First-principles data

Within DFT-r2SCAN, GeTe (R3m) (polar rhombohedral phase, tension in the [10-1-1] direction, other stresses zero) (remark: not checked against measurements; the functionals may not fail in the same way) is found to have an engineering tensile strain at peak stress of 8.8 %.
polar orthorhombic (Pca21) HfO2 with Sr on 6.25% of the cation sites and W on 6.25% of the cation sites (stress-free, one quasi-random Hf28Sr2W2O64 cell, single domain, axis 1 the long one and 3 along the polarization as counted from fluorite) was studied in r2SCAN+rVV10 (remark: not checked against measurements), where its e33 equals -1.61 C/m2, its e31 equals -2.11 C/m2, its e32 equals -1.55 C/m2, its e15 equals -0.26 C/m2 and its e24 equals 0.67 C/m2.
S on O's site next to Sn on Hf's site in monoclinic HfO2 (P21/c) (charge -1, spin 1/2, on the O site with 3 Hf at a mean 2.08 Å, about C1 symmetry, nucleus: S with 1 Sn at 2.38 Å, 3 Hf at 2.39 to 3.06 Å and 1 O at 2.69 Å, part of the defect, 2.38 Å from the atom with the most spin) was studied in DFT-HSE06 (remark: this charge is never the stable one), where its quadrupole coupling constant (QCC) eQV_zz/h for sulfur-33 equals -8.25 MHz, its η<sub>Q</sub> equals 0.89, its site spin magnetisation (Voronoi-cell integration) equals 0.151 electrons, its local s-channel spin population (PAW-sphere projection) equals 0.010 electrons, its atomic p spin population ρ<sub>p</sub> (PAW sphere) equals 0.091 electrons and its d-projected spin magnetization within the atom's PAW sphere equals 0.007 electrons.
Si(CH<sub>3</sub>)<sub>4</sub> + SiCl<sub>2</sub> → CH<sub>3</sub>Si(CH<sub>3</sub>)<sub>2</sub>SiCl<sub>2</sub>CH<sub>3</sub> (insertion, gas phase) was studied in r2SCAN-D4//ωB97X-D3(BJ) (remark: the same calculation in ωB97M-V missed its lab check on activation energies), where its Δ‡H at 298 K (singlet PES, referenced to separated reactants) equals 84.8 kJ/mol.
Within DD-PBE0 on r2SCAN geometries, an excess Ni atom in non-crystalline Y<sub>2</sub>Si<sub>2</sub>O<sub>7</sub> (q = -1 e, Fermi level in mid-gap, arithmetic mean over the global-minimum sites of the cells) (remark: not checked against measurements; a learned potential made the glass) is found to have a solution energy referenced to the isolated Ni atom of -0.21 eV.
The band of the antisymmetric N-C stretch of CH3 bonded to N (mixed with the rock of CH3 bonded to N; the higher in wavenumber of 2 such; one mode per cell) at the reacting site before the step NMe2* + H* → HNMe2 (earlier: HNMe2 dissociates at a bond to H) on bare Ir(111) surface (cell area 1.0 nm²) was studied in r2SCAN+rVV10 (remark: such values missed their lab check in r2SCAN+rVV10), where its harmonic frequency ω equals 1135 cm⁻¹.
F on N's site next to Mn on Ga's site in wurtzite GaN (P63mc) (charge +2, Cs symmetry) was studied in RPBE at r2SCAN's lattice, where its average F–Ga bond length over 3 bonds to the defect F equals 2.166 Å.
An O atom (bonded to 1 In, 1 Ga and 1 Zn; 1.72 Å from the defect) at an O vacancy holding two H (charge +2; as one H on metal and a hydroxyl; the missing O was bonded to 1 In and 2 Zn; nearest metals Zn at 1.9 Å, Zn at 2.0 Å, In at 2.1 Å, In at 3.3 Å and Ga at 3.4 Å) in In-Ga-Zn oxide (amorphous, 3:1:2 metal atomic ratio) was studied in DFT-r2SCAN (remark: such values missed their lab check; a learned potential made the glass; the sign means little, as η is near 1), where its C_Q(¹⁷O) equals 4.12 MHz and its asymmetry parameter η of the electric field gradient tensor equals 0.95.
Within rev-vdW-DF2, solid Cr(C11H10)(CO)3 (C11H10 has SMILES C1=CC2CC1c1ccccc12) (molecular crystal, orthorhombic Pna2_1, primitive cell with 4 formula units) is found to have a mass density of 1.594 g/cc, a shortest lattice parameter of 8.599 Å, a median of the three unit-cell edge lengths of 9.010 Å, a max(a, b, c) of 14.964 Å and a wavenumber of the lowest-lying optical phonon at the Brillouin zone center of 22 cm⁻¹.
S substituting for Si at the coincidence interface of B20 CoSi(001) with bcc Ta(110) (one solute atom per 1.15 nm², matched at 6:15 surface cells, rotated by 1°, Ta strained by 2.7% and -3.2%) was studied in RPBE (remark: the same calculation in r2SCAN missed its lab check; an idealized interface, with no sites tried inside the Ta; the interface was relaxed in a higher electronic state; the host has moments that may be an artifact; the conductor would break within itself first), where its Rice-Wang change in work of separation per solute atom, solute on the Ta fracture surface (negative if embrittling) equals -1.85 eV.
the reaction RhCp(CO)2* → RhCp(CO)* + CO* on Rh(111) precovered with 5.7 CO per nm² (surface cell area 1.57 nm²) was studied in harmonic transition-state theory on RPBE//rev-vdW-DF2 (remark: may be too fast, as any rise to the separated fragments isn't counted), where its log10 of the forward rate coefficient in s⁻¹ at 200 °C equals 12.6, its log10 of the forward rate coefficient in s⁻¹ at 300 °C equals 12.6, its log10 of the forward rate coefficient in s⁻¹ at 400 °C equals 12.6 and its log10 of the reactive sticking probability at 300 °C, assuming no blocking by the layer equals 0.0.
t-phase Hf<sub>0.25</sub>Zr<sub>0.75</sub>O<sub>2</sub> (P42/nmc) with 6.25% Sr (cation-site basis) and 3.12% compensating O vacancies (O-site basis) (zero pressure, one Zr<sub>23</sub>Hf<sub>7</sub>Sr<sub>2</sub>O<sub>62</sub> SQS) was studied in r2SCAN+rVV10 (remark: the tetragonal cell is distorted, and is tetragonal only on average; nearer to cubic than to tetragonal), where its unit-cell volume per cation site equals 33.88 Å³.
Within transition-state theory on rev-vdW-DF2//r2SCAN+rVV10, the etch step (*Si)3SiBr + NH3(g) → (*Si)3Si(NH2) + HBr(g) (NH3 replacing Br) on Br/Si(111) at a coverage of one Br on every top-layer Si atom (1.15 nm² surface cell) (remark: r2SCAN+rVV10 missed its lab check on barriers) is found to have a base-10 logarithm of the reaction rate in s⁻¹ per unoccupied site, starting from the gaseous reactant at 1 Torr and 25 °C of -21.7, a base-10 logarithm of the reaction rate in s⁻¹ per unoccupied site, starting from the gaseous reactant at 1 Torr and 250 °C of -11.9, a base-10 logarithm of the reaction rate in s⁻¹ per unoccupied site, starting from the gaseous reactant at 1 Torr and 600 °C of -6.6 and a log10 of the rate constant in s⁻¹ for reaction from the adsorbed state at 25 °C of -15.3.
Within r2SCAN+rVV10, the Ba<sub>5</sub>Hf<sub>4</sub>O<sub>13</sub> member of the Ruddlesden-Popper homologous series (relaxed to zero stress, I4/mmm symmetry) (remark: not checked against measurements) is found to have a fraction of O character at the top of the valence band of 0.99, a proportion of the conduction band edge derived from hafnium states of 0.88 and a proportion of the conduction band edge derived from barium states of 0.08.
Within B3LYP-D4/C-PCM, the aqueous cleavage of the Ti-O bond of TiF3-OSi(OH)3 (a cluster model of a silicate of Ti) by OH⁻ (3 further explicit waters, etchant at 1 mol/L, hydrolysis) (remark: this method missed its lab check; the metal has fewer neighbors than in many solids, so may react far more easily than its film; the metal may hold too few waters; ωB97M-V's barriers on metals are below measured ones; forms with a further bridge, which can be much lower, were left out) is found to have a Gibbs free energy increase at 25 °C between the two points that define the ωB97M-V barrier of 24.1 kJ/mol.
the gas-phase ligand exchange NbH3Cp2 + AlH3 → NbH4Cp + AlH2Cp was studied in ωB97M-V//ωB97X-D3(BJ), where its Eckart tunneling correction factor for the highest transition state at 100 °C equals 1, its Eckart tunneling correction factor for the highest transition state at 200 °C equals 1, its Eckart tunneling correction factor for the highest transition state at 300 °C equals 1 and its Eckart tunneling correction factor for the highest transition state at 400 °C equals 1.